Computed values

GGA-PBEsol gives NbWMoSi6 (space group Fmm2) a formation energy per atom of -0.54 eV/atom.

When LaFeO3 (orthorhombic perovskite, Pnma) at ambient pressure is measured, the saturation moment per atom is 0.0088 μB (single crystal, in a saturating field, weak ferromagnetic moment of canted antiferromagnet). GGA-PBEsol gives rhombohedral lanthanum ferrite (P = 7.5 GPa) a magnetization M of 0.53 μB per atom.

r²SCAN predicts that BaSrCa2O2Se2 (space group P3m1) (in the BaSrCa2O2S2 lattice) has a minimum optical phonon frequency ω_min at the Γ point (imaginary modes negative) of 49.63 cm-1.

In experiments on unstrained PdTe2 (Cd(OH)2 (C6) type, P-3m1), the density is 8.33 g/cm³ (single crystal, pycnometry). In experiments on unstrained PdTe2 (CdI2 type, P-3m1), a = 4.04 Å. r²SCAN gives PdTe2 (space group P-3m1) (-1% uniaxial strain along [11-20]) a lattice parameter along the a axis of 4.068 Å, a c-axis lattice parameter of 5.279 Å, a density of 7.989 g/cc, a mean nearest-neighbour (NN) spacing of 2.715 Å, a shortest bond length from Te to its first coordination sphere of 2.715 Å and a distance from Te to its farthest first-shell neighbor of 2.716 Å.